Computed values

the intermediate in the aqueous cleavage of the Mo-O bond of MoO2(OH)-OMoO2OH (a cluster model of MoO3) by HCl (3 further explicit waters, etchant at 1 mol/L, its parts already together, a path on which the metal first binds the new group; at this point: with the bond whole and a new group other than water on the metal) was studied in ωB97M-V/SMD//B3LYP-D4, where its WBI(Mo–O_leaving) equals 0.62, its IAO-derived charge of the molybdenum center equals 1.77 e, its leaving O atom charge (IAO) equals -0.78 e and its Wiberg bond index (WBI) for the new Mo-Cl bond equals 0.61.